Simulation summary

Within r2SCAN+rVV10, a short-circuited Hf(0001)/wurtzite Al0.67Sc0.33N(0001)/Hf(0001) capacitor (8 cation planes thick, ordered alloy with zigzag chains of the rarer cation, hcp Hf strained to fit the film, single domain, at the interface that the polarization points toward) (remark: not checked against measurements; an interface reacted; the film reconstructed here) is found to have a N(film)–Hf(electrode) contacts per unit interface area of 25.3 per nm², a d_min(N_film–Hf_electrode) of 2.21 Å, an average length of interfacial contacts between N atoms of the film and Hf atoms of the electrode of 2.31 Å, an Al(film)–Hf(electrode) contacts per unit interface area of 21.7 per nm², a d_min(Al_film–Hf_electrode) of 2.91 Å and an average length of interfacial contacts between Al atoms of the film and Hf atoms of the electrode of 2.95 Å.